With HSE06, we obtain for the point defect Na<sub>Ca</sub> in CuCaF<sub>5</sub> (C2/c, #15) (1 in 4) (remark: not the ground state; doubtful) a substitution energy E<sub>sub</sub> of 7.82 eV.
With HSE06, we obtain for the point defect Zr<sub>Hf</sub> (site 2 of 2) in Hf<sub>3</sub>N<sub>4</sub> (C2/m, #12) (1 in 12) (remark: doubtful: it includes the strain energy of another functional's geometry) a substitution energy E<sub>sub</sub> of 0.27 eV.
With LDA, we obtain for the point defect Bi<sub>Ti</sub> in gamma-CuTi-type AgTi (1 in 16) (remark: doubtful: it includes the strain energy of another functional's geometry) a substitution energy E<sub>sub</sub> of 0.77 eV.
Calculations on the point defect Lu<sub>La</sub> (6-fold site) in AgLa<sub>3</sub>O<sub>6</sub> (P2/m, #10) (1 in 12) with mBEEF (remark: doubtful: it includes the strain energy of another functional's geometry) yield a substitution energy E<sub>sub</sub> of 0.41 eV.
With r2SCAN, we obtain for the point defect Sn<sub>In</sub> in InAsO<sub>4</sub> (Cmcm, #63) (1 in 8) a substitution energy E<sub>sub</sub> of 1.48 eV.
Calculations on the point defect Mo<sub>W</sub> (next to 8 W) in W<sub>5</sub>V<sub>3</sub> (Im-3m, #229) (1 in 20) with PBEsol yield a substitution energy E<sub>sub</sub> of -0.03 eV.
With optB88-vdW, we obtain for the point defect Sb<sub>Te</sub> (site 3 of 3) in ordered PbSe<sub>0.5</sub>Te<sub>0.5</sub> (Pm, #6) (1 in 6) (remark: doubtful: it includes the strain energy of another functional's geometry) a substitution energy E<sub>sub</sub> of 1.27 eV.
With PET-OMat-S+D3(BJ) (machine-learned potential), we obtain for Mg substituting for Cd (site 2 of 2) in Cd3Hg2Se5 (Cm) (1 in 9) a substitution energy E<sub>sub</sub> of -1.30 eV.
Calculations on the point defect Cl<sub>S</sub> (site 4 of 7) in W<sub>3</sub>NbS<sub>7</sub>Se (Cm, #8) (1 in 14) with HSE06+D3(BJ) (remark: doubtful: it includes the strain energy of another functional's geometry) yield a substitution energy E<sub>sub</sub> of -0.24 eV.
Calculations on Sb substituting for Ga in chalcopyrite CuGaTe2 (I-42d) (1 in 10) with vdW-DF2 (remark: doubtful: it includes the strain energy of another functional's geometry) yield a substitution energy E<sub>sub</sub> of 1.32 eV.
Calculations on the point defect Co<sub>Ni</sub> in NiPtRh<sub>2</sub> (P4/mmm, #123) (1 in 8) with SevenNet-l3i5 (machine-learned potential) yield a substitution energy E<sub>sub</sub> of -0.04 eV.
With GAM, we obtain for the point defect Se<sub>C</sub> in ZnTi<sub>3</sub>CN (P-3m1, #164) (1 in 8) (remark: doubtful: it includes the strain energy of another functional's geometry) a substitution energy E<sub>sub</sub> of 2.16 eV.
With PET-MAD-S 1.6 (machine-learned potential), we obtain for Hg substituting for In (11-fold site) in Pt2In3 (P-3m1) (1 in 18) a substitution energy E<sub>sub</sub> of 0.77 eV.
With r2SCAN, we obtain for the point defect Cd<sub>Zn</sub> in Al<sub>6</sub>Zn<sub>2</sub>Fe (P31m, #157) (1 in 12) a substitution energy E<sub>sub</sub> of 0.74 eV.
With HSE06, we obtain for the point defect La<sub>Ba</sub> (14-fold site) in Ba<sub>5</sub>P<sub>4</sub> (Cmce, #64) (1 in 20) a substitution energy E<sub>sub</sub> of 0.18 eV.
With r2SCAN+D3(BJ)-ATM, we obtain for the point defect I<sub>Br</sub> in a sheet of NbS<sub>2</sub>Br<sub>2</sub> (1 in 12) (remark: doubtful: it includes the strain energy of another functional's geometry) a substitution energy E<sub>sub</sub> of 0.54 eV.
With r2SCAN+SOC, we obtain for the point defect Pt<sub>Pd</sub> (site 1 of 3) in ZnPd<sub>8</sub>Mg<sub>2</sub> (P4/mmm, #123) (1 in 32) (remark: doubtful: it includes the strain energy of another functional's geometry) a substitution energy E<sub>sub</sub> of -0.16 eV.
With HSE06, we obtain for the point defect Zn<sub>Al</sub> (site 4 of 5) in Al<sub>7</sub>AgCa<sub>2</sub> (C222, #21) (1 in 21) a substitution energy E<sub>sub</sub> of -0.15 eV.
Calculations on the point defect Ag<sub>Cd</sub> in CdYb<sub>2</sub>S<sub>4</sub> (I4<sub>1</sub>/amd, #141) (1 in 4) with HSE06 yield a substitution energy E<sub>sub</sub> of 2.37 eV.
With r2SCAN+SOC, we obtain for the point defect Sb<sub>Sn</sub> in SnAgSc (P6<sub>3</sub>mc, #186) (1 in 12) a substitution energy E<sub>sub</sub> of -0.02 eV.
With PBEsol, we obtain for the point defect Be<sub>Mg</sub> in ilmenite-type TiMgO<sub>3</sub> (1 in 8) a substitution energy E<sub>sub</sub> of 1.23 eV.
Calculations on the point defect Bi<sub>Sb</sub> in CuPt<sub>6</sub>Sb (Fm-3m, #225) (1 in 4) with HSE06 yield a substitution energy E<sub>sub</sub> of 0.95 eV.
Calculations on the point defect La<sub>U</sub> in UNCl (P4/nmm, #129) (1 in 8) with r2SCAN (remark: doubtful: the cell isn't fully relaxed) yield a substitution energy E<sub>sub</sub> of -1.18 eV.
With r2SCAN+D3(BJ), we obtain for N substituting for S in AuAg2S2 (I4/mmm) (1 in 10) a substitution energy E<sub>sub</sub> of 3.41 eV.
With PBEsol, we obtain for the point defect Nb<sub>V</sub> in V<sub>2</sub>CaO<sub>6</sub> (C2/m, #12) (1 in 6) a substitution energy E<sub>sub</sub> of -0.74 eV.
Calculations on the point defect Ta<sub>Sc</sub> (14-fold site) in ZnNiPt<sub>2</sub>Sc<sub>4</sub> (R-3m, #166) (1 in 16) with mBEEF (remark: doubtful: it includes the strain energy of another functional's geometry) yield a substitution energy E<sub>sub</sub> of 1.54 eV.
Calculations on the point defect Cd<sub>Ag</sub> in AgBaSb (P6<sub>3</sub>/mmc, #194) (1 in 8) with HSE06 (remark: doubtful: it includes the strain energy of another functional's geometry) yield a substitution energy E<sub>sub</sub> of 0.78 eV.
With r2SCAN, we obtain for the point defect Mg<sub>Ti</sub> (site 1 of 3) in Pt<sub>4</sub>Ti<sub>3</sub>ZrSi<sub>4</sub> (Pm, #6) (1 in 6) a substitution energy E<sub>sub</sub> of 1.36 eV.
Calculations on the point defect Au<sub>Ag</sub> (site 1 of 2) in Ag<sub>2</sub>BeSiTe<sub>4</sub> (I-4, #82) (1 in 16) with r2SCAN+D3(BJ)-ATM+SOC (remark: doubtful: it includes the strain energy of another functional's geometry) yield a substitution energy E<sub>sub</sub> of 0.33 eV.
With r2SCAN, we obtain for Mo substituting for Sn in LiNbO3-type ZnSnO3 (R3c) (1 in 8) a substitution energy E<sub>sub</sub> of 0.06 eV.
Calculations on the point defect Ge<sub>P</sub> (site 2 of 5) in Ga<sub>2</sub>In<sub>4</sub>P<sub>5</sub>As (Cm, #8) (1 in 15) with PET-MAD-S 1.6 (machine-learned potential) yield a substitution energy E<sub>sub</sub> of 1.54 eV.
Calculations on V substituting for Cd in CdO (Fm-3m) (1 in 16) with r2SCAN+rVV10 (remark: doubtful: the run may have ended in a false, metastable or unconverged electronic or spin state) yield a substitution energy E<sub>sub</sub> of -1.88 eV.